First-principles data

Calculations on substitutional N on an O site near the amorphous HfO2/amorphous InGaZn4O7 interface (site with 2 Hf and 1 Zn neighbors in amorphous InGaZn4O7, 0.2 Å away from interface 2) with DFT-HSE06 (remark: one site in one model; a metastable level; the glass itself may hold the carrier; this method missed its lab check; includes rebonding) yield a vertical CTL (+1 → +2) referenced to the VBM of a-InGaZn4O7 of 0.51 eV, a Franck-Condon shift in the final state of the +1 → +2 charge transition of 1.60 eV and a mass-weighted distortion ΔQ (+2/+1) of 13.3 amu^½ Å.